| crystal | system | theory | remark | result |
|---|---|---|---|---|
| bromellite (beryllium oxide) | V_O center, lowest formation energy configuration for each q | HSE06 | not checked against measurements | (+1/0) charge transition level above the VBM at -1.5% hydrostatic volume change 3.960 eV; (+1/0) charge transition level above the VBM at +1.5% hydrostatic volume change 4.114 eV; Fermi level above EV at which the stable charge state changes between +1 and 0, with -2% biaxial strain in the (001) plane 3.857 eV; Fermi level above EV at which the stable charge state changes between +1 and 0, with +2% biaxial strain in the (001) plane 4.109 eV; CTL (+1/0) referenced to the valence band edge at -1% strain, uniaxial loading along [100] 4.010 eV; CTL (+1/0) referenced to the valence band edge at +1% strain, uniaxial loading along [100] 4.050 eV |
| Cl in place of one Ti atom 2.2 Å below the Ti(0001) surface | Cl relaxes off the site | rev-vdW-DF2 | magnetic, but relaxed without spin; a whole plane shifted sideways, so it may depend on the slab's size; metastable, as a structure with a displaced host atom lies lower | Cl z-coordinate relative to the top atoms of the clean slab (positive towards vacuum) -2.65 Å; off-center displacement of Cl 0.84 Å; distance from the chlorine atom to its nearest titanium neighbor 2.41 Å; Bader net atomic charge Q(Cl) -1.18 e; maximum host-atom displacement 1.40 Å |